Calculations on Mg3AuGa3Ge2 [P-62m, #189] with r2SCAN yield a phonon-limited in-plane resistivity ρab at 300 K of 26.36 μΩ·cm, a phonon-limited resistivity along the c axis at 300 K of 20.82 μΩ·cm, an electron-phonon mass enhancement parameter λ of 0.524 and an electron mean free path (EMFP) at 300 K of 8.671 nm.

Calculations on YSc5Al4 [P4/mmm, #123] with LDA (remark: doubtful: it includes the strain energy of another functional's geometry) yield a formation energy per atom of -0.36 eV atom⁻¹.

With HSE06, we obtain for LiCu2SbS4 [I-42m] a stiffness matrix element C13 of 44.68 GPa, a stiffness matrix element C33 of 77.71 GPa, a stiffness matrix element C44 of 34.18 GPa, a ν (Hill average) of 0.304, a longitudinal sound speed in the polycrystalline material of 4.638 km s⁻¹ and a transverse sound velocity vt of the polycrystalline aggregate of 2.463 km s⁻¹.

With HSE06, we obtain for ScIn2AlN4 [I-4] a theoretical Eg of 2.86 eV.

With r²SCAN+rVV10, we obtain for Pb4F4I3Br [I4mm, #107] a theoretical lowest direct band-gap energy E_dir of 2.282 eV.

Calculations on SrPdAl3 [I4mm] (+3.38% shear strain between [001] and [110]) with HISS yield a min. optical phonon freq. at Γ (imag. as negative) of 106.4 cm-1.

Calculations on Ag10SiGe [Imm2, #44] with WC yield a theoretical Eg of 0.00 eV.

Calculations on Cd4Zn3S5Te2 [R3m, #160] (+1% biaxial strain in the (0001) plane) with PET-OMat-S+D3(BJ) (machine-learned potential) yield a min. optical phonon freq. at Γ (imag. as negative) of 16.40 cm-1.

With r2SCAN, we obtain for Rb2TaNbS6 [Imm2, #44] an εs of 11.4.

With LDA, we obtain for Nb10ReNi [I4/mmm, #139] a density of states N(E) averaged over approximately EF ± 0.4 eV of 0.917 states/eV per atom.

Calculations on Cd2GeSiAs4 [I-4, #82] (at 6 GPa) with HSE06 yield a cell length a of 5.816 Å, a c-axis lattice parameter of 10.79 Å, a mass density of 5.689 g/cm3, an average nearest-neighbor distance of 2.388 Å, a d_min(Cd–first shell) of 2.578 Å and a longest Cd–neighbour distance in the first coordination sphere of 2.583 Å.

Calculations on GaB2P3 [P3m1, #156] with PBEsol yield a V/N of 14.1 Å3/atom.

Calculations on BaSr2In3Sn3H3 [R3, #146] with PBEsol yield a bulk modulus K of 39 GPa.

With r2SCAN, we obtain for MgBe2As2 [P-3m1, #164] (remark: without LO-TO splitting) a highest Γ-point phonon frequency of 488 cm-1.

Calculations on VRhSb [F-43m] (at 7.5 GPa) with PBEsol yield a V/N of 17.3 Å3/atom.

Calculations on Ga3AlP2As2 [Fmm2, #42] with r2SCAN yield a longest Ga–neighbour distance in the first coordination sphere of 2.437 Å.

With DSH, we obtain for KAlTe2 [I-42d, #122] a theoretical lowest direct band-gap energy E_dir of 3.565 eV.

With MACE-MPA-0 (machine-learned potential), we obtain for In2Al2N3As [Cmm2, #35] a V/N of 15.6 Å3/atom.

Calculations on TiMnSn2O8 [Immm] with HSE03 yield a theoretical Eg of 1.47 eV.

Calculations on Sn2S3Te [Pm] with optB88-vdW yield a theoretical Eg of 0.00 eV.

Calculations on Au2SnTe3 [Cmc2_1, #36] with r²SCAN+rVV10 (remark: doubtful: the cells may differ in a second way, such as a distortion that only some of them made, so their differences needn't come from the stated change) yield a formation energy per atom of -0.02 eV atom⁻¹.

With LDA, we obtain for MnPd5 [P-62m] (remark: not the ground state) a density of states N(E) averaged over approximately EF ± 0.2 eV of 1.371 states/eV per atom, a spin polarization ratio near the Fermi energy of 31.21 % and a maximum spin magnetic moment on a single atom of 3.617 μ_B.

Calculations on SrSnP2O8 [C2/m, #12] with r²SCAN+D3(BJ) yield a min. optical phonon freq. at Γ (imag. as negative) of -25.42 cm-1, an average ε∞ of 2.787 and a mean long-wavelength refractive index of 1.669.

With PBEsol, we obtain for BeZn3Se3Te [R3m, #160] a formation energy per atom of -0.56 eV atom⁻¹.